Computed values

[HSE06 ΔSCF on r2SCAN+rVV10 geometries] hydroxyl-covered monoclinic HfO₂(1̄11) with OH densities of 2.3 nm⁻² (terminal) and 2.3 nm⁻² (bridging), surface Hf atom (bonded to 6 O, and to 2 O of the adsorbate; 1.6 Å below the adsorbate-free surface's top heavy atom) beside the adsorbed product of the step O-Hf(NEtMe)3* + O3 → O-Hf(NEtMe)2(NMeCHMe-OOOH)* (earlier: Hf(NEtMe)4 binds at O-H and loses NEtMe as HNEtMe), adsorption density 0.76 nm⁻² (remark: its lab check passed, but had no case like this; the product may have lower forms; less sure for a transition metal in a compound): Hf 4f7/2 chemical shift referenced to the substrate's own Hf 4f7/2 line = 0.33 eV